Calculated properties

With r2SCAN+rVV10, we obtain for orthorhombic As2Ba5OSe (Cmc2_1) an average atomic basin volume of barium from Bader analysis of 29.5 Å³, an average atomic basin volume of arsenic from Bader analysis of 46.1 Å³, an average atomic basin volume of oxygen from Bader analysis of 18.3 Å³ and an average atomic basin volume of selenium from Bader analysis of 42.3 Å³.
With r²SCAN, we obtain for orthorhombic BiCuPtSe3 (P2_12_12_1) an average atomic basin volume of bismuth from Bader analysis of 25.1 Å³, an average atomic basin volume of copper from Bader analysis of 14.6 Å³, an average atomic basin volume of platinum from Bader analysis of 21.7 Å³ and an average atomic basin volume of selenium from Bader analysis of 25.2 Å³.
Calculations on monoclinic Mo5V4 (C2/m) with r²SCAN yield an average atomic basin volume of vanadium from Bader analysis of 11.1 Å³ and an average atomic basin volume of molybdenum from Bader analysis of 17.2 Å³.
With r²SCAN, we obtain for Zr5IrCu4 (P4/mmm) an average atomic basin volume of zirconium from Bader analysis of 15.1 Å³, an average atomic basin volume of iridium from Bader analysis of 23.7 Å³ and an average atomic basin volume of copper from Bader analysis of 18.8 Å³.
Calculations on Zr2As5 (Cmcm) with r2SCAN+rVV10 yield an average atomic basin volume of zirconium from Bader analysis of 13.7 Å³ and an average atomic basin volume of arsenic from Bader analysis of 22.2 Å³.
Calculations on cubic LiNbRuSn (F-43m) with r²SCAN yield an average atomic basin volume of lithium from Bader analysis of 3.1 Å³, an average atomic basin volume of niobium from Bader analysis of 16.3 Å³, an average atomic basin volume of ruthenium from Bader analysis of 21.8 Å³ and an average atomic basin volume of tin from Bader analysis of 21.4 Å³.
Calculations on Ca3Rh2Ga4 (C2/m) with r²SCAN yield an average atomic basin volume of calcium from Bader analysis of 14.5 Å³, an average atomic basin volume of rhodium from Bader analysis of 24.9 Å³ and an average atomic basin volume of gallium from Bader analysis of 24.0 Å³.
With r²SCAN, we obtain for rhombohedral FeNb (R-3m) an average atomic basin volume of niobium from Bader analysis of 15.9 Å³ and an average atomic basin volume of iron from Bader analysis of 13.6 Å³.
With r²SCAN, we obtain for monoclinic Am2AtO2 (C2/m) an average atomic basin volume of americium from Bader analysis of 21.6 Å³, an average atomic basin volume of oxygen from Bader analysis of 14.1 Å³ and an average atomic basin volume of astatine from Bader analysis of 45.3 Å³.
Calculations on monoclinic AgLa2Rh (P2_1/m) with r²SCAN yield an average atomic basin volume of lanthanum from Bader analysis of 24.4 Å³, an average atomic basin volume of rhodium from Bader analysis of 27.9 Å³ and an average atomic basin volume of silver from Bader analysis of 29.9 Å³.
With r²SCAN, we obtain for monoclinic MgO10P2Ti2 (P2_1/c) an average atomic basin volume of magnesium from Bader analysis of 4.6 Å³, an average atomic basin volume of titanium from Bader analysis of 7.1 Å³, an average atomic basin volume of phosphorus from Bader analysis of 2.7 Å³ and an average atomic basin volume of oxygen from Bader analysis of 14.9 Å³.
Calculations on TbNiAl (P-62m) with r²SCAN yield an average atomic basin volume of terbium from Bader analysis of 17.2 Å³, an average atomic basin volume of nickel from Bader analysis of 22.7 Å³ and an average atomic basin volume of aluminum from Bader analysis of 14.1 Å³.
Calculations on triclinic C14H15NO5 (P-1) with r2SCAN+rVV10 yield an average atomic basin volume of carbon from Bader analysis of 8.8 Å³, an average atomic basin volume of hydrogen from Bader analysis of 6.2 Å³, an average atomic basin volume of oxygen from Bader analysis of 14.8 Å³ and an average atomic basin volume of nitrogen from Bader analysis of 13.1 Å³.
Calculations on tetragonal Fe3Pt (I4/mmm) with r²SCAN yield an average atomic basin volume of iron from Bader analysis of 11.1 Å³ and an average atomic basin volume of platinum from Bader analysis of 19.2 Å³.
With r²SCAN, we obtain for orthorhombic AgY (Pnma) an average atomic basin volume of yttrium from Bader analysis of 18.1 Å³ and an average atomic basin volume of silver from Bader analysis of 31.3 Å³.
Calculations on tetragonal ordered Hf2Ge0.5Si0.5 (I422) with r²SCAN yield an average atomic basin volume of hafnium from Bader analysis of 17.8 Å³, an average atomic basin volume of germanium from Bader analysis of 21.0 Å³ and an average atomic basin volume of silicon from Bader analysis of 20.8 Å³.